{"compound": "Sc2Se3", "space_group": "Ia-3", "system": "neutral Se vacancy, Se-rich", "method": "r²SCAN+rVV10", "defect formation enthalpy ΔHf [eV]": 4.08}
{"compound": "Li2Zr3Ta2C4N2", "space_group": "R-3m", "method": "r²SCAN", "mean atomic volume [A^3/atom]": 11.2}
{"compound": "Ba5Ti3O10(O2)", "space_group": "Cm", "method": "r²SCAN+rVV10", "E_f [eV atom⁻¹]": -3.22}
{"compound": "Fe3Sb", "space_group": "P6_3/mmc", "method": "r²SCAN", "E_f [eV atom⁻¹]": 0.08}
{"compound": "FeAl10Mo9O30", "space_group": "P1", "method": "r²SCAN+U", "crystal density [g/cm^3]": 4.68, "energy above the convex hull of competing phases [meV per atom]": 94}
{"compound": "MgZnO2", "space_group": "P4/nmm", "method": "r²SCAN", "electronic contribution to the dielectric constant from r2SCAN": 3.81}
{"compound": "Mg4Fe7V(SO4)8F8", "space_group": "P-1", "method": "r²SCAN+U", "E_f [eV atom⁻¹]": -2.06}
{"compound": "La4V3SiO16", "space_group": "P-4m2", "method": "r²SCAN+U", "B0 [GPa]": 116}
{"compound": "Nb3Ga", "space_group": "P4/mmm", "system": "(310) surface", "method": "r²SCAN", "surface formation energy [J m⁻²]": 2.32}
{"compound": "SrSc3InO2", "space_group": "P4/nmm", "method": "r²SCAN", "B0 [GPa]": 63}
{"compound": "Sn3Sb4", "space_group": "R-3m", "method": "r²SCAN+rVV10", "net magnetization [μB/atom]": 0.00}
{"compound": "CsRbZn8Sb2Te6O32", "space_group": "P-1", "method": "r²SCAN", "calculated band gap [eV]": 1.52}
{"compound": "Mg2Fe3RhO8", "space_group": "R-3m", "method": "r²SCAN+U", "B0 [GPa]": 178}
{"compound": "AgVO2(OH)2", "space_group": "C2/c", "method": "HSE", "calculated minimum vertical gap between the valence and conduction bands [eV]": 3.32}
{"compound": "Ni9Si", "space_group": "Cmmm", "system": "(151) surface", "method": "r²SCAN", "workfunction [eV]": 4.94}
{"compound": "ZrSiSe", "space_group": "Pnma", "method": "r²SCAN+rVV10", "crystal density [g/cm^3]": 5.85, "energy above the convex hull of competing phases [meV per atom]": 184, "cohesion energy [eV atom⁻¹]": 5.55, "D(EF) [per eV per atom]": 0.13, "measured": "ZrSiSe (tetragonal, P4/nmm): density = 5.98 g/cm³ (X-ray density)"}
{"compound": "GdBi8Ge7SbTe19", "space_group": "Cm", "method": "r²SCAN+rVV10", "mean atomic volume [A^3/atom]": 31.7}
{"compound": "Hf2Zr5B4N4", "space_group": "R-3m", "system": "(10-17) surface plane", "method": "r²SCAN", "surface formation energy [J m⁻²]": 2.25}
{"compound": "VO2Cl", "space_group": "P4/n", "method": "r²SCAN+rVV10", "E_f [eV atom⁻¹]": -2.12, "measured": "VO2Cl (phase not stated): formation enthalpy = -777 kJ/mol"}
{"compound": "Cs2LiFe(AsO4)2", "space_group": "Pc", "method": "r²SCAN+U", "net magnetization [μB/atom]": 0.00}
{"compound": "NdAl3C3", "space_group": "R3m", "system": "(11-20) surface plane", "method": "r²SCAN+rVV10", "remark": "4f levels left out", "IP [eV]": 3.65}
{"compound": "Zr2RhB6", "space_group": "Pbam", "system": "neutral zirconium monovacancy, Zr-rich growth conditions", "method": "r²SCAN", "defect formation enthalpy ΔHf [eV]": 3.66}
{"compound": "Ti2N3H2", "space_group": "R-3m", "method": "r²SCAN+D4", "net magnetization [μB/atom]": 0.00}
{"compound": "Sr7Cu16CdSi8Se32", "space_group": "C2", "method": "r²SCANh", "mean atomic volume [A^3/atom]": 23.6}
{"compound": "Ti2Al5Ge", "space_group": "Cmmm", "method": "GGA-PBEsol", "mean energy for a set of vacant lattice sites [eV]": 1.70}
{"compound": "K2MgAlGe2", "space_group": "P-4m2", "method": "GGA-PBEsol", "modulus of rigidity (G) [GPa]": 17, "Young's modulus (Y) [GPa]": 41}
{"compound": "Ga16Al15Si2As31", "space_group": "P1", "method": "r²SCAN", "crystal density [g/cm^3]": 4.45, "energy above the convex hull of competing phases [meV per atom]": 17, "cohesion energy [eV atom⁻¹]": 3.59}
{"compound": "K12Zn6OTe11", "space_group": "Cm", "method": "r²SCAN+rVV10", "crystal density [g/cm^3]": 3.79, "energy above the convex hull of competing phases [meV per atom]": 37, "cohesion energy [eV atom⁻¹]": 2.77}
{"compound": "Bi4In2S9", "space_group": "P-3c1", "method": "HSE", "calculated minimum vertical gap between the valence and conduction bands [eV]": 1.26, "calculated electronic band gap Eg with SOC included [eV]": 0.86}
{"compound": "Li3La(CN2)3", "space_group": "R3c", "method": "HSE", "calculated band gap [eV]": 4.74}
{"compound": "B2O3", "space_group": "Cmcm", "method": "HSE", "calculated minimum vertical gap between the valence and conduction bands [eV]": 7.64}
{"compound": "NiPd3AuHgAl3", "space_group": "Amm2", "method": "r²SCAN", "B0 [GPa]": 144}